Computed values

Li2YO6I (space group R-3) was studied in HSE06, where its mean atomic volume equals 11.5 Å3/atom.
Within BEEF-vdW, Hf2MoZn2 (space group Cmmm, No. 65) (remark: doubtful: it includes the strain energy of another functional's geometry) is found to have a formation energy from the elements of -0.09 eV/atom.